{"compound": "RuAl(110) (clean surface)", "system": "Ru atom (bonded to 10 C) of intact adsorbed RuCp2, adsorbed at an areal density of 1.00/nm²", "method": "RPBE ΔSCF on r2SCAN+rVV10 geometries", "remark": "its lab check passed, but had no case like this; its calibration, in a metal, may not carry over; at best metastable, as a reacted form is lower; a charge-transfer final state, so the main line may lie higher; less sure for a transition metal in a compound", "Ru 3d5/2 BE (vs. E_F, one-point calibration to experiment) [eV]": 280.40}
{"compound": "Ru(0001), with a quarter layer of O in hcp hollows (2×2)", "system": "surface Ru atom (bonded to H, O and 9 Ru; 1.1 Å below the adsorbate-free surface's top heavy atom; one of 4 alike) beside the adsorbed product of the step H2 → H* + H* (H2 dissociates at a bond to H), coverage 0.99 per nm²", "method": "RPBE ΔSCF on r2SCAN+rVV10 geometries", "remark": "the product may have lower forms", "Ru 3d5/2 BE (vs. E_F, one-point calibration to experiment) [eV]": 280.07, "Ru 3d5/2 binding energy shift relative to the substrate peak [eV]": 0.08}